## Hg2ZnTe3 (C2), Al substituting for Hg, 1 in 8
PBEsol results
unit-cell parameter a: 7.420 Å
length of lattice vector b: 4.452 Å
unit-cell edge length c: 10.21 Å
average distance from the dopant site to its 2 nearest neighbors: 2.662 Å
volumetric strain based on volume per atom: -1.235 %

## ordered W0.5Mo0.5S1.5Se0.5 (P3m1), Sb_{Mo} center, site fraction 1/4
PBE+D3(BJ) results
unit-cell parameter a: 3.245 Å
unit-cell edge length c: 12.19 Å
average distance from the dopant site to its 6 nearest neighbors: 2.600 Å
volumetric strain based on volume per atom: 3.442 %

## Ge2SiC (Pmn2_1)
PBEsol results
unit-cell parameter a: 3.094 Å
length of lattice vector b: 8.086 Å
unit-cell edge length c: 4.801 Å

## SnSSe (P3m1), Cl substituting for Se (site 1 of 2), 1 in 8
PBE+D3(BJ) results
unit-cell parameter a: 3.760 Å
unit-cell edge length c: 11.81 Å
average distance from the dopant site to its 3 nearest neighbors: 2.785 Å
volumetric strain based on volume per atom: -0.047 %

## Na5Cl4Br (C2/m)
r2SCAN results
unit-cell parameter a: 6.934 Å
length of lattice vector b: 4.003 Å
unit-cell edge length c: 16.50 Å

## Mg2VBr6 (P-31m)
PBEsol results
unit-cell parameter a: 6.549 Å
unit-cell edge length c: 5.926 Å

## W2MoS3Se3, 2D slab
PBEsol results
unit-cell parameter a: 3.209 Å
length of lattice vector b: 16.64 Å
thickness d from the bottommost to the topmost atom: 3.425 Å

## TaC (I4/mmm), -1.6% biaxial strain in the (001) plane
PBE results
unit-cell parameter a: 3.116 Å
unit-cell edge length c: 4.498 Å

## ordered Sn0.75Si0.25 (Cm)
PBE results
unit-cell parameter a: 7.788 Å
length of lattice vector b: 4.493 Å
unit-cell edge length c: 7.817 Å
density: 4.946 g cm⁻³
avg. NN distance rNN: 2.694 Å
mean Sn–neighbor distance (4 nearest neighbors): 2.781 Å

## In2CO (P3m1)
PBEsol results
unit-cell parameter a: 3.662 Å
unit-cell edge length c: 5.629 Å
density: 6.545 g cm⁻³
avg. NN distance rNN: 2.184 Å
mean In–neighbor distance (4 nearest neighbors): 2.204 Å

## Ga7AlN8 (Cm), Si substituting for N (site 2 of 6), 1 in 24
r2SCAN results
unit-cell parameter a: 10.47 Å
length of lattice vector b: 6.428 Å
unit-cell edge length c: 7.609 Å
average distance from the dopant site to its 4 nearest neighbors: 2.248 Å
volumetric strain based on volume per atom: 3.204 %

## orthorhombic WTe2, I_{Te} center (site 3 of 4), site fraction 1/16
PBE+D3(BJ) results
unit-cell parameter a: 3.499 Å
length of lattice vector b: 6.253 Å
unit-cell edge length c: 13.75 Å
average distance from the dopant site to its 3 nearest neighbors: 2.740 Å
volumetric strain based on volume per atom: 0.945 %

## ordered Ga0.5Al0.5Sb (P-4m2), Cd_{Ga} center, with 12.5% cadmium
PBE results
unit-cell parameter a: 4.414 Å
unit-cell edge length c: 6.240 Å
average distance from the dopant site to its 4 nearest neighbors: 2.799 Å
volumetric strain based on volume per atom: 0.844 %

## SnGeSi (P3m1)
r2SCAN results
unit-cell parameter a: 4.164 Å
unit-cell edge length c: 10.26 Å

## PtSTe (P3m1), Sb_{S} center, with 25% antimony
PBE+D3(BJ) results
unit-cell parameter a: 3.868 Å
unit-cell edge length c: 4.918 Å
average distance from the dopant site to its 3 nearest neighbors: 2.665 Å
volumetric strain based on volume per atom: 5.946 %

## ordered MoS1.5Se0.5 (Pmn2_1), P_{S} center (site 3 of 3), with 16.7% phosphorus
PBE+D3(BJ) results
unit-cell parameter a: 3.206 Å
length of lattice vector b: 11.85 Å
unit-cell edge length c: 5.544 Å
average distance from the dopant site to its 3 nearest neighbors: 2.410 Å
volumetric strain based on volume per atom: -2.880 %